Computed values

r²SCAN+rVV10 with HSE06 band edges run on orthorhombic Cu2SnTe3(010)/tetragonal AgInS2(101) contact, fit 2 (remark: this method failed a lab check: a barrier's change between two metals on one substrate) finished: n-type Schottky barrier = 0.479 eV, p-type Schottky barrier = 0.975 eV
r²SCAN+rVV10 with HSE06 band edges run on monoclinic HfTe3(001)/rhombohedral CdCN2(01-12) contact (remark: this method failed a lab check: a barrier's change between two metals on one substrate) finished: n-type Schottky barrier = 3.06 eV, p-type Schottky barrier = 0.535 eV
r²SCAN+rVV10 with HSE06 band edges run on Cmcm LaRh(111) on I41/amd YVO4(110) (remark: this method failed a lab check: a barrier's change between two metals on one substrate) finished: n-type Schottky barrier = 0.314 eV, p-type Schottky barrier = 4.14 eV
r²SCAN+rVV10 with HSE06 band edges run on P6/mmm YCu5(10-10) on R-3m NaErS2(0001) (remark: this method failed a lab check: a barrier's change between two metals on one substrate; 4f levels left out) finished: n-type Schottky barrier = 1.54 eV, p-type Schottky barrier = 1.60 eV
r²SCAN+rVV10 with HSE06 band edges run on cubic CoGa(111)/hexagonal BN(0001) contact (remark: this method failed a lab check: a barrier's change between two metals on one substrate) finished: n-type Schottky barrier = 2.32 eV, p-type Schottky barrier = 3.20 eV
r²SCAN+rVV10 with HSE06 band edges run on Pm-3m FeNi3(100) on P4/mbm KAlF4(001) (remark: this method failed a lab check: a barrier's change between two metals on one substrate) finished: n-type Schottky barrier = 6.00 eV, p-type Schottky barrier = 3.70 eV
r²SCAN+rVV10 with HSE06 band edges run on orthorhombic NiGe(101)/tetragonal La2O2Te(101) contact (remark: this method failed a lab check: a barrier's change between two metals on one substrate) finished: n-type Schottky barrier = 1.77 eV, p-type Schottky barrier = 0.848 eV
r²SCAN+rVV10 with HSE06 band edges run on Cu3Au(111) on Ga2O3(100) (β-gallia structure) finished: n-type Schottky barrier = 0.782 eV
r²SCAN+rVV10 with HSE06 band edges run on monoclinic ZrTe3(10-1)/orthorhombic Sb2S3(100) contact (remark: this method failed a lab check: a barrier's change between two metals on one substrate) finished: n-type Schottky barrier = 0.452 eV, p-type Schottky barrier = 1.33 eV
r²SCAN+rVV10 with HSE06 band edges run on Mo(110) deposited on BaO(001) finished: n-type Schottky barrier = 0.591 eV
r²SCAN+rVV10 with HSE06 band edges run on Fm-3m Co2MnSi(111) on P-6m2 InSe(0001) (remark: this method failed a lab check: a barrier's change between two metals on one substrate) finished: n-type Schottky barrier = 0.576 eV, p-type Schottky barrier = 0.525 eV
r²SCAN+rVV10 with HSE06 band edges run on hexagonal YGa2(11-20)/low-pressure Mg3BN3(10-10) contact (remark: this method failed a lab check: a barrier's change between two metals on one substrate) finished: n-type Schottky barrier = 0.723 eV, p-type Schottky barrier = 1.85 eV
r²SCAN+rVV10 with HSE06 band edges run on fcc Cu(111)/cubic Xe(111) contact (remark: this method failed a lab check: a barrier's change between two metals on one substrate) finished: n-type Schottky barrier = 3.18 eV, p-type Schottky barrier = 3.79 eV
r²SCAN with HSE06 band edges run on TiN–AlSb(110) interface (remark: this method failed a lab check: a barrier's change between two contacts on one III–V crystal; this method failed a lab check: a barrier's change between two nitrides or other such compounds on Si or Ge) finished: n-type Schottky barrier = 1.19 eV, p-type Schottky barrier = 0.383 eV
r²SCAN with HSE06 band edges run on HfGe2 on InAlAs2(001) (remark: this method failed a lab check: a barrier's change between two contacts on one III–V crystal; this method failed a lab check: a barrier's change between two nitrides or other such compounds on Si or Ge) finished: n-type Schottky barrier = 0.660 eV, p-type Schottky barrier = 0.701 eV
r²SCAN+rVV10 with HSE06 band edges run on CsCl-type TbMg(100)/α-Li2O(111) contact (remark: this method failed a lab check: a barrier's change between two metals on one substrate; 4f levels left out) finished: n-type Schottky barrier = 2.15 eV, p-type Schottky barrier = 4.52 eV